Calculated properties

With DFT (PBEsol), we obtain for monoclinic Sc4FeCoSi2Ge2 (Cm) a longitudinal sound velocity v_l (polycrystalline) of 6.670 km s⁻¹, a transverse wave speed c_T in a polycrystalline solid of 3.909 km s⁻¹ and a Debye temperature from elastic constants of 511.4 K.